First-principles data

| compound | space group | case | theory | remark | result |
|---|---|---|---|---|---|
| Mn3 cluster adsorbed on clean NiAl(110) | - | lowest-energy 3D or upright configuration | r2SCAN+rVV10 | - | smallest Mn-Mn separation within the cluster 2.64 Å; shortest bond length to surface Ni 2.41 Å; sum of the Bader charges of the cluster atoms 0.84 e; net Hirshfeld spin moment of the cluster 4.7 μ_B; adhesion energy of the cluster to the support, without cluster relaxation energy (positive = attractive) 5.78 eV |
| hexagonal HfB<sub>2</sub> | P6/mmm | beryllium replacing hafnium, chemical potentials bounded by the elemental phases or spontaneous vacancy formation, competing compounds not considered | r2SCAN | not checked against measurements; may not be converged with the cell's size | Be impurity formation energy in the Hf-rich limit, referenced to bulk Be 4.36 eV; Be impurity formation energy in the B-rich limit, referenced to bulk Be 1.15 eV |
| amorphous HfSiO4 | - | reaction Si-O + NH3 → Si-NH2 + H-O of one molecule with one Si-O bond, at the bond with the lowest transition state found | r2SCAN+rVV10 | barely checked against measurements; a learned potential made the glass; probably about 0.2 eV too low, to judge by coupled cluster on molecules; the search is unsure in glasses with a metal; the attacked bond doesn't fully break; includes the molecule's move from another atom, where it may react more easily | reaction barrier measured from the molecule's most stable state beside the bond 1.67 eV |
| Rh(CH<sub>2</sub>CHCH<sub>2</sub>)(CO)<sub>2</sub>* + H* → Rh(CO)<sub>2</sub>* + CH<sub>3</sub>CHCH<sub>2</sub>* on Al/Rh-terminated RhAl(110) with 7.9 H/nm² precoverage | - | surface cell area 1.01 nm² | optB88-vdW//rev-vdW-DF2 | the same calculation in rev-vdW-DF2 missed its lab check on clean surfaces' barriers; the barrier may be too low, as DFT didn't follow the whole path; DFT didn't follow the whole path | activation energy relative to the separately adsorbed reactants 0.79 eV |
| amorphous In-Ga-Zn oxide (In:Ga:Zn = 2:3:1) | - | O atom (bonded to 3 In and 1 Ga; to 2 In and 2 Ga without the defect; 2.39 Å from the defect) at an O vacancy with one H 2.9 Å away (charge -1; as H on metal; the missing O was bonded to 2 In and 2 Ga; the metals nearest to the vacant site are Zn at 0.9 Å, In at 2.2 Å, In at 2.4 Å, Ga at 2.6 Å and Zn at 3.4 Å) | r2SCAN | such values missed their lab check; a learned potential made the glass; metals trap two of the electrons, and in HSE06 such forms are almost never as stable as charge +1 | ¹⁷O quadrupole coupling C_Q (eQV_zz/h) -1.91 MHz; quadrupolar asymmetry parameter η<sub>Q</sub> 0.79 |
| a-Si<sub>3</sub>N<sub>4</sub> surface at coverages of 4.3 nm⁻² for NH<sub>2</sub> and 4.3 nm⁻² for NH | - | etch step (*N)Si(OH)3 + H2O(g) → *NH + Si(OH)4(g) (H2O breaking the last Si-N back bond; once the site has reacted with 2 H2O), reacting Si initially has nearest neighbors O at 1.62, 1.64 and 1.64 Å and N at 1.75 Å and loses its bond to the one at 1.75 Å, 1.16 nm² cell | transition-state theory on HSE06-D3(BJ)//r2SCAN+rVV10 with a ωB97M-V cluster correction | r2SCAN+rVV10 missed its lab check on barriers; its edge-sharing tetrahedra may be unusually reactive; one patch of a glass that a learned potential made; one site of one small amorphous model; the surface is metastable, as it has a lower form | common logarithm of the rate coefficient in s⁻¹ for crossing the barrier from the adsorbed state at 25 °C -17.1; common logarithm of the rate coefficient in s⁻¹ for crossing the barrier from the adsorbed state at 250 °C -4.6; common logarithm of the rate coefficient in s⁻¹ for crossing the barrier from the adsorbed state at 600 °C 2.1 |
| wurtzite GaN with 2.08% of the anions replaced by As | - | Ga<sub>48</sub>N<sub>47</sub>As cell relaxed to zero stress, spatially uniform P reversal passing through the layered hexagonal configuration | r2SCAN+rVV10 | this method missed its lab check; real films switch at far lower fields | E<sub>c</sub> (intrinsic, max. path slope, forward) 38.3 MV/cm; homogeneous-switching coercive field from the path's steepest slope, backward 38.5 MV/cm |
| CuAu-I ordered GaInAs<sub>2</sub> | - | pair made of carbon replacing arsenic and tellurium replacing arsenic, In and Ga in alternate (001) planes (the real alloy is mostly random), charge 0, Cs symmetry, local vibrational mode: the 3rd highest of 3 | HSE06 at r2SCAN's lattice | - | harmonic frequency calculated in the 64-atom host supercell with one k-point 520 cm^-1 |